{"compound": "CHCCHCC* dissociation to CCCHCC* + H* on the RuAl(110) surface exposing both Al and Ru", "method": "RPBE//rev-vdW-DF2", "activation barrier relative to the adsorbed reactant [eV]": 1.00}
{"compound": "*HCHO → *HCO + *H on CH2CHCHCH2*-precovered Mo(110), 1.8 CH2CHCHCH2* nm⁻²", "system": "1.12 nm² cell", "method": "optB88-vdW//rev-vdW-DF2", "remark": "the same calculation in rev-vdW-DF2 missed its lab check on clean surfaces' barriers; the layer has a lower arrangement that the search missed", "activation barrier relative to the adsorbed reactant [eV]": 0.43, "E_TS − E(separately adsorbed products) [eV]": 0.93, "ΔΔE_TS (covered − clean, each vs. gas phase) [eV]": -0.09}
{"compound": "reaction Al(hfac)I2* → Al(hfac)I* + I* on Al/Cu-terminated η2-CuAl(001) (axes b < c < a)", "system": "hfac: hexafluoroacetylacetonate", "method": "r2SCAN+rVV10//rev-vdW-DF2", "remark": "the same calculation in rev-vdW-DF2 missed its lab check", "activation barrier relative to the adsorbed reactant [eV]": 0.05, "apparent activation barrier, referenced to the gas-phase reactant [eV]": -3.14}
{"compound": "AlClI* → AlCl* + I* step on the (101) face of Al/Cu-terminated θ-CuAl2", "method": "rev-vdW-DF2", "remark": "this method missed its lab check", "activation barrier relative to the adsorbed reactant [eV]": 0.27}
{"compound": "reaction Ru(Me-amd)2(CO)2* → Ru(CH3NC(CH3)NCH2)(Me-amd)(CO)2* + H* on Ru(0001) precovered with 5.0 CH3 per nm²", "system": "1.59 nm² cell, Me-amd: N,N'-dimethylacetamidinate", "method": "r2SCAN+rVV10//rev-vdW-DF2", "remark": "the same calculation in rev-vdW-DF2 missed its lab check on clean surfaces' barriers", "activation barrier relative to the adsorbed reactant [eV]": 0.61}
{"compound": "elementary step Ir(MeNC(Me)NMe)(CO)2* → Ir(CH3NC(CH3)NCH2)(CO)2* + H* on a CH3-precovered (6.2 nm⁻²) Ir(111) slab", "system": "1.61 nm² cell, Me-amd: N,N'-dimethylacetamidinate", "method": "r2SCAN+rVV10//rev-vdW-DF2", "remark": "the same calculation in rev-vdW-DF2 missed its lab check on clean surfaces' barriers", "activation barrier relative to the adsorbed reactant [eV]": 0.79, "apparent activation barrier, referenced to the gas-phase reactant [eV]": -1.60, "ΔΔE_TS (covered − clean, each vs. gas phase) [eV]": 1.95}
{"compound": "COOH(a) → CO(a) + OH(a), HfN(100), Hf/N termination", "method": "optB88-vdW//rev-vdW-DF2", "remark": "the same calculation in rev-vdW-DF2 missed its lab check", "activation barrier relative to the adsorbed reactant [eV]": 0.40}
{"compound": "SiHCl3* ⟶ SiHCl2* + Cl* on a 7.6 nm⁻² Si-precovered, Si-terminated IrSi(011) surface (b < a < c)", "system": "1.57 nm² cell", "method": "optB88-vdW//rev-vdW-DF2", "remark": "the same calculation in rev-vdW-DF2 missed its lab check on clean surfaces' barriers; the saddle is mainly another motion than the bond's breaking", "activation barrier relative to the adsorbed reactant [eV]": 0.40, "apparent activation barrier, referenced to the gas-phase reactant [eV]": -0.15}
{"compound": "the reaction Co(iPr-dad)2* → Co(CH3CH(CH3)NCHCNCH(CH3)CH3)(iPr-dad)* + H* on Co/Si-terminated CoSi(100) precovered with 14.1 Si per nm²", "system": "1.56 nm² cell, iPr-dad: 1,4-diisopropyl-1,4-diazabutadiene", "method": "rev-vdW-DF2", "remark": "this method missed its lab check on clean surfaces' barriers; the surface itself rearranges", "activation barrier relative to the adsorbed reactant [eV]": 1.04, "apparent activation barrier, referenced to the gas-phase reactant [eV]": -0.75, "ΔΔE_TS (covered − clean, each vs. gas phase) [eV]": 0.60}
{"compound": "elementary step AlF2* → AlF* + F* on D0₂₃-type ZrAl3(110) with Al termination", "method": "optB88-vdW//rev-vdW-DF2", "remark": "the same calculation in rev-vdW-DF2 missed its lab check", "activation barrier relative to the adsorbed reactant [eV]": 0.58}
{"compound": "the reaction AlCl3* → AlCl2* + Cl* on Al/Co-terminated CoAl(110) precovered with 3.3 PF3 per nm²", "system": "0.91 nm² cell", "method": "r2SCAN+rVV10//rev-vdW-DF2", "remark": "the same calculation in rev-vdW-DF2 missed its lab check on clean surfaces' barriers; the slab's lower magnetic state isn't used; further bonds break past the saddle", "activation barrier relative to the adsorbed reactant [eV]": 0.41, "apparent activation barrier, referenced to the gas-phase reactant [eV]": -1.89, "ΔΔE_TS (covered − clean, each vs. gas phase) [eV]": -0.03}
{"compound": "loss of one H atom from adsorbed H2O2 to the Rh(111) surface, leaving OOH* and H*, at a chlorine precoverage of 6.0 atoms per nm²", "system": "1.01 nm² cell", "method": "rev-vdW-DF2", "remark": "this method missed its lab check on clean surfaces' barriers; an adsorbed state may be short-lived", "activation barrier relative to the adsorbed reactant [eV]": 0.71, "E_TS − E(separately adsorbed products) [eV]": 0.35}
{"compound": "CHOH* dissociation to HCO* + H* on the Ti5Si3(0001) surface exposing both Si and Ti", "method": "r2SCAN+rVV10//rev-vdW-DF2", "remark": "the same calculation in rev-vdW-DF2 missed its lab check; run without spin, with rev-vdW-DF2's change with spin added; the program warned about an electronic state", "activation barrier relative to the adsorbed reactant [eV]": 0.68}
{"compound": "the reaction CH3CCHC(CH2)O* → CH2CCHC(CH2)O* + H* on Al-terminated NiAl(100)", "method": "optB88-vdW//rev-vdW-DF2", "remark": "the same calculation in rev-vdW-DF2 missed its lab check", "activation barrier relative to the adsorbed reactant [eV]": 0.70}
{"compound": "reaction Ti(HN(CH3)2)(N(CH3)2)Cp(NH)* → Ti(N(CH3)2)Cp(NH)* + HN(CH3)2* on N/Ti-terminated TiN(100)", "method": "r2SCAN+rVV10//rev-vdW-DF2", "remark": "the same calculation in rev-vdW-DF2 missed its lab check", "activation barrier relative to the adsorbed reactant [eV]": 0.34}
{"compound": "dissociation of adsorbed Ni(CO)4 into adsorbed Ni(CO)3 and CO on the Si-terminated NiSi2(111) surface precovered with 15.6 silicon atoms per nm²", "system": "1.15 nm² cell", "method": "optB88-vdW//rev-vdW-DF2", "remark": "the same calculation in rev-vdW-DF2 missed its lab check on clean surfaces' barriers", "activation barrier relative to the adsorbed reactant [eV]": 0.66, "E_TS − E(separately adsorbed products) [eV]": 0.58, "apparent activation barrier, referenced to the gas-phase reactant [eV]": 0.23}